DFT results

When SiMe3(NMe2) adsorbed on bare β-Si3N4(0001) (coverage 0.67 per nm², reacted: split into SiC4H11N (on N and Si), H (on N) and CH3 (on Si), 1 Si-C and 1 C-H bonds opened) is calculated with r2SCAN+rVV10 (remark: not checked against measurements; the surface is metastable, as it has a lower form; other products may be lower), the reactive adsorption energy from the gas (negative if exothermic) is -5.45 eV.
We ran B2GP-PLYP-D3(BJ)//ωB97X-D3(BJ) on the gas-phase dissociative ionization e⁻ + HfCl3I → HfCl3⁺ + I + 2 e⁻ (remark: not checked against measurements) and found that its thermochemical threshold energy at 0 K is 11.59 eV.
When beryllium- and tin-codoped wurtzite GaN, with 4.17% and 4.17% of cation sites occupied, respectively (fully relaxed, single Ga44Be2Sn2N48 SQS) is calculated with r2SCAN (remark: the same calculation in r2SCAN+rVV10 missed its lab check), the optical permittivity perpendicular to c is 5.45 and the optical permittivity along c is 5.62.
When wurtzite AlN ((0001) film at +3% biaxial strain) is calculated with G0W0@r2SCAN on r2SCAN+rVV10 geometries (remark: the same calculation in HSE06 missed its lab check), the computed band gap is 5.73 eV.